DFT results

According to PBEsol ΔSCF on r2SCAN+rVV10 geometries, an N atom (bonded to 2 C and Si) of intact adsorbed SiH(NMe2)3 on clean RuAl(110) (surface coverage 1.00 nm⁻²) (remark: its lab check passed, but had no case like this; at best metastable, as a reacted form is lower; the hole is probably overscreened in this small cell; a charge-transfer final state, so the main line may lie higher) has a BE(N 1s) relative to the Fermi edge with single-line experimental calibration of 399.74 eV.

At the B3LYP-D4/C-PCM level, the third transition state in the aqueous cleavage of the Ge-O bond of Ge(OH)3-OGe(OH)3 (a cluster model of GeO2) by water (3 further explicit waters, in pure water, associative path; at this point: H transfer) shows a d(Ge–O) for the bond to the leaving group of 2.052 angstrom and an imaginary frequency magnitude of 624 cm^-1.